Relaxed structures from a DFT study of SiBr3I adsorbed on Si-terminated HfSi(210) (axes b < c < a)

They can include metastable forms and reference structures, such as a clean host or a free molecule. Learned potentials proposed many of the starting structures, and made any amorphous part.

A slab (Br3Hf24ISi25), relaxed in rev-vdW-DF2 with the first 20 atoms held:
53
Lattice="11.48 0 0 -4.7718 9.3161 0 0 0 25" pbc="T T F"
Si 0.788 1.233 6
Si 4.815 4.577 6
Si -1.598 5.891 6
Si 2.429 9.235 6
Hf 9.566 1.217 6.156
Hf 3.223 2.393 6.156
Hf 7.18 5.875 6.156
Hf 0.837 7.051 6.156
Hf 6.514 2.595 6.669
Hf 0.172 3.771 6.669
Hf 4.129 7.253 6.669
Hf -2.214 8.428 6.669
Si 4.923 0.411 6.825
Si 8.95 3.754 6.825
Si 2.537 5.069 6.825
Si 6.564 8.412 6.825
Si 2.329 3.303 8.543
Si 7.395 4.618 8.543
Si -0.057 7.961 8.543
Si 5.009 9.276 8.543
Hf 4.693 4.632 8.738
Hf -1.644 5.766 8.738
Hf 2.311 9.276 8.726
Hf 0.728 1.124 8.762
Hf 4.03 1.343 9.215
Hf 9.19 2.485 9.229
Hf 1.645 5.996 9.23
Hf 6.81 7.143 9.22
Si 6.462 2.525 9.327
Si 0.069 3.779 9.407
Si 4.085 7.168 9.413
Si -2.311 8.448 9.359
Si 4.925 3.292 11.163
Hf 2.241 3.368 11.183
Hf 7.358 4.496 11.238
Si -2.47 6.749 11.19
Hf -0.129 8.033 11.172
Si 2.536 7.977 11.228
Hf 4.967 9.185 11.254
Si -0.144 2.088 11.353
Hf 6.732 1.238 11.6
Hf 1.633 0.136 11.772
Hf -0.824 4.771 11.831
Hf 4.391 5.903 11.832
Si 6.812 7.213 11.911
Si 4.045 1.253 12.036
Si 9.035 2.496 12.018
Si 1.627 5.894 12.047
Br 5.896 4.565 13.849
Br 4.523 7.998 13.886
Si 7.158 7.081 14.304
Br 1.527 0.147 14.431
I -1.583 5.56 14.503

A slab (Br3Hf24ISi25), relaxed in rev-vdW-DF2 with the first 20 atoms held:
53
Lattice="11.48 0 0 -4.7718 9.3161 0 0 0 25" pbc="T T F"
Si 0.788 1.233 6
Si 4.815 4.577 6
Si -1.598 5.891 6
Si 2.429 9.235 6
Hf 9.566 1.217 6.156
Hf 3.223 2.393 6.156
Hf 7.18 5.875 6.156
Hf 0.837 7.051 6.156
Hf 6.514 2.595 6.669
Hf 0.172 3.771 6.669
Hf 4.129 7.253 6.669
Hf -2.214 8.428 6.669
Si 4.923 0.411 6.825
Si 8.95 3.754 6.825
Si 2.537 5.069 6.825
Si 6.564 8.412 6.825
Si 2.329 3.303 8.543
Si 7.395 4.618 8.543
Si -0.057 7.961 8.543
Si 5.009 9.276 8.543
Hf 2.301 9.272 8.742
Hf 0.74 1.105 8.764
Hf 4.685 4.616 8.757
Hf -1.646 5.765 8.757
Hf 4.034 1.336 9.244
Hf 9.176 2.482 9.238
Hf 1.643 5.998 9.239
Hf 6.792 7.141 9.244
Si 0.077 3.757 9.348
Si 6.449 2.528 9.368
Si 4.066 7.191 9.362
Si -2.309 8.414 9.351
Hf 2.235 3.339 11.182
Hf 7.367 4.531 11.178
Hf -0.151 7.987 11.177
Hf 4.978 9.186 11.24
Si 4.945 3.323 11.341
Si -2.528 6.728 11.348
Si 2.554 7.978 11.323
Si -0.15 2.078 11.351
Hf 1.583 0.077 11.63
Hf -0.791 4.745 11.625
Hf 4.348 5.893 11.623
Hf 6.738 1.242 11.686
Si 3.953 1.196 12.047
Si 9.04 2.573 12.015
Si 6.669 7.163 12.035
Si 1.606 5.855 12.061
Br 5.182 8.944 14.427
I 6.307 0.969 14.594
Si 8.612 0.955 15.703
Br 9.468 3.008 15.84
Br 8.443 0.083 17.747

A slab (Br3Hf24ISi25), relaxed in rev-vdW-DF2 with the first 20 atoms held:
53
Lattice="11.48 0 0 -4.7718 9.3161 0 0 0 25" pbc="T T F"
Si 0.788 1.233 6
Si 4.815 4.577 6
Si -1.598 5.891 6
Si 2.429 9.235 6
Hf 9.566 1.217 6.156
Hf 3.223 2.393 6.156
Hf 7.18 5.875 6.156
Hf 0.837 7.051 6.156
Hf 6.514 2.595 6.669
Hf 0.172 3.771 6.669
Hf 4.129 7.253 6.669
Hf -2.214 8.428 6.669
Si 4.923 0.411 6.825
Si 8.95 3.754 6.825
Si 2.537 5.069 6.825
Si 6.564 8.412 6.825
Si 2.329 3.303 8.543
Si 7.395 4.618 8.543
Si -0.057 7.961 8.543
Si 5.009 9.276 8.543
Hf -1.644 5.775 8.748
Hf 2.312 9.281 8.735
Hf 0.74 1.12 8.761
Hf 4.693 4.605 8.754
Hf 4.035 1.352 9.235
Hf 9.186 2.484 9.243
Hf 1.645 6.009 9.21
Hf 6.802 7.138 9.243
Si -2.309 8.431 9.342
Si 6.47 2.523 9.419
Si 0.076 3.781 9.395
Si 4.085 7.176 9.38
Hf 2.257 3.373 11.178
Hf 7.399 4.543 11.195
Hf -0.135 8.037 11.159
Si 2.59 7.989 11.223
Hf 5.023 9.205 11.177
Si -0.128 2.1 11.348
Si -2.512 6.756 11.315
Si 4.975 3.339 11.366
Hf 1.6 0.107 11.62
Hf 6.747 1.188 11.842
Hf -0.8 4.761 11.803
Hf 4.371 5.92 11.783
Si 3.956 1.249 12.032
Si 9.063 2.525 12.026
Si 1.605 5.942 12.012
Si 6.714 7.215 12.036
Br 6.848 0.305 14.352
Br 4.223 6.123 14.47
I -0.718 4.971 14.626
Si 1.75 6.85 14.682
Br 1.768 7.013 16.969
